Computed values

compound & space group & case & theory & remark & result & experiment \\
\hline
ordered Sr0.5Ca0.5H2 & No. 123 & 1 + 1 superlattice & PBE+D3(BJ) & - & Hill-averaged shear modulus GH 28.86 GPa; VRH-averaged elastic modulus E 70.27 GPa; Poisson's ratio (Hill) 0.218; longitudinal wave speed cL in a polycrystal 5.645 km s⁻¹; polycrystalline transverse sound velocity 3.392 km s⁻¹; θD^el 457.7 K & - \\
LiAg3 & I4/mmm & - & PET-MAD-S 1.6 (machine-learned potential) & - & volume per atom 16.6 Å³/atom & - \\
ordered Fe2SbTe0.5Se0.5 & No. 187 & 2 + 2 superlattice & MACE-MPA-0 (machine-learned potential) & - & volume per atom 17.1 Å³/atom & - \\
chromium diselenide (CrSe2) & - & two-dimensional (2D) nanosheet, two layers, turned 180°, Se over Cr & rVV10 & - & cell length a 3.497 Å; mean distance to the closest neighbouring atom 2.512 Å; thickness between the outermost atoms 8.990 Å; spacing d between monolayer centers in the bilayer 5.998 Å & - \\
Li2SrTaNbO7 & No. 123 & 2 + 2 superlattice & LDA & - & volume per atom 11.5 Å³/atom & - \\
ordered Mg0.25Zn0.25Cd0.5Te & No. 25 & 2 + 2 superlattice & PET-OMat-S (machine-learned potential) & - & formation energy per atom -0.56 eV/atom & - \\
Hf2ZrSnH8 & No. 166 & 1 + 1 superlattice & r2SCAN & - & formation energy per atom -0.26 eV/atom & - \\
tantalum disulfide (TaS2) & - & two-dimensional (2D) nanosheet, two layers, parallel, S over S & LDA & - & vacuum work function 5.34 eV & - \\
ordered Mg0.5Cd0.5GeAs2 & No. 17 & 2 + 2 superlattice & HSEsol & - & calculated band gap 0.90 eV & - \\
ZnCdHg4S2Te4 & No. 156 & 1 + 1 superlattice & PBE & - & volume per atom 32.0 Å³/atom & - \\
α-tin monoxide & - & - & LDA & doubtful: it includes the strain energy of another functional's geometry & formation energy per atom -1.53 eV/atom & formation enthalpy -286 kJ/mol, or -1.48 eV/atom (tetragonal) \\
ordered In0.75Ga0.25Te0.5Se0.25S0.25 & No. 156 & 1 + 1 superlattice & r²SCAN+D3(BJ) & - & volume per atom 30.6 Å³/atom & - \\
Th2SiGeTe2 & P4/mmm & 1 + 1 superlattice & SevenNet-0 (machine-learned potential) & - & volume per atom 27.1 Å³/atom & - \\
vanadium ditelluride (VTe2) & - & two-dimensional (2D) nanosheet & LDA & - & vacuum work function 4.88 eV & - \\
Sb4S2TeSeI4 & No. 6 & 1 + 1 superlattice & PBE+D3(BJ) & - & formation energy per atom -0.47 eV/atom & - \\
CoNiGe4 & No. 123 & - & rSCAN & doubtful: it includes the strain energy of another functional's geometry & formation energy per atom -0.09 eV/atom & - \\